Computed values

Calculations on ordered PbSnTe₀.₅S₀.₅Se (space group P4/mmm) (2 + 2 superlattice) with r2SCAN yield a formation energy from the elements of -0.47 eV atom⁻¹.
With PET-MAD-S 1.6+D3(BJ) (machine-learned potential), we obtain for Sb2SSeI2 (space group Pmn21) a formation energy from the elements of -0.51 eV atom⁻¹.
Calculations on marcasite iron disulfide (space group Pnnm) with PET-OMat-S+D3(BJ) (machine-learned potential) yield a formation energy from the elements of -0.75 eV atom⁻¹. In the lab, it shows a formation enthalpy of -169.4 kJ/mol, or -0.5852 eV/atom (marcasite, 298 K).
With PBE, we obtain for Li2VSeS (space group Cmm2) (2 + 2 superlattice) (remark: doubtful: it includes the strain energy of another functional's geometry) a formation energy from the elements of -0.83 eV atom⁻¹.
With MACE-MPA-0 (machine-learned potential), we obtain for Al₂SbBi (space group P4̄m2) a formation energy from the elements of -0.04 eV atom⁻¹.
With PBE, we obtain for Y4AlInN6 (space group Pmmm) (1 + 1 superlattice) a formation energy from the elements of -1.16 eV atom⁻¹.
Calculations on ZnCdO2 (space group Cm) with revPBE+D3(BJ) (remark: doubtful: it includes the strain energy of another functional's geometry) yield a formation energy from the elements of -1.10 eV atom⁻¹.
With PBE, we obtain for Y2Au2SnGe (space group P3m1) (1 + 1 superlattice) a formation energy from the elements of -0.83 eV atom⁻¹.
With PET-OMAD-S (machine-learned potential), we obtain for Au3CuSn2Sb2 (space group P2) (2 + 2 superlattice) a formation energy from the elements of -0.10 eV atom⁻¹.
Calculations on In₂NAs (space group P4̄m2) with PBEsol yield a formation energy from the elements of 0.09 eV atom⁻¹.
With LDA, we obtain for Li₂SrTaNbO₇ (space group P4/mmm) (2 + 2 superlattice) (remark: doubtful: it includes the strain energy of another functional's geometry) a formation energy from the elements of -3.08 eV atom⁻¹.
Calculations on ordered Ta₀.₅Nb₀.₅C (space group Pmm2) with MACE-MPA-0 (machine-learned potential) yield a formation energy from the elements of -0.23 eV atom⁻¹.
Calculations on LiAsSe₂ (space group Cm) with MS2 (remark: doubtful: it includes the strain energy of another functional's geometry) yield a formation energy from the elements of -0.59 eV atom⁻¹.
Calculations on CsSnClIBr (space group Pmmm) (1 + 1 superlattice) with SevenNet-l3i5 (machine-learned potential) yield a formation energy from the elements of -1.26 eV atom⁻¹.
Calculations on RbLiSe (rubidium lithium selenide) (space group P4/nmm) with PBE+D3(BJ) (remark: doubtful: it includes the strain energy of another functional's geometry) yield a formation energy from the elements of -1.24 eV atom⁻¹.
With LDA, we obtain for ScTaRuFe (space group P4mm) (remark: doubtful: it includes the strain energy of another functional's geometry) a formation energy from the elements of -0.45 eV atom⁻¹.
With PET-OMAD-S (machine-learned potential), we obtain for ordered Hf₀.₅Zr₀.₅N (space group P6̄m2) a formation energy from the elements of -1.93 eV atom⁻¹.
With optB86b-vdW, we obtain for ordered Cd₀.₂₅Zn₀.₇₅Se₀.₂₅S₀.₂₅Te₀.₅ (space group P3m1) (2 + 2 superlattice) a formation energy from the elements of -0.49 eV atom⁻¹.
With PBE, we obtain for FeTeS (space group Pmn21) (remark: doubtful: it includes the strain energy of another functional's geometry) a formation energy from the elements of -0.27 eV atom⁻¹.
Calculations on TaP2 (space group C2/m) with PET-OMAD-S (machine-learned potential) yield a formation energy from the elements of -0.78 eV atom⁻¹.
Calculations on ZrSnO₄ (zirconium tin oxide) (space group P2₁/c) with SevenNet-0 (machine-learned potential) yield a formation energy from the elements of -2.49 eV atom⁻¹.
With PBEsol, we obtain for intermetallic WAl₅ (space group P6₃22) a formation energy from the elements of -0.16 eV atom⁻¹.
Calculations on PdNiSiGe (space group P21) (2 + 2 superlattice) with PBE yield a formation energy from the elements of -0.40 eV atom⁻¹.
Calculations on MoSSe (space group P6̄m2) with PBE+D3(BJ) yield a formation energy from the elements of -0.83 eV atom⁻¹.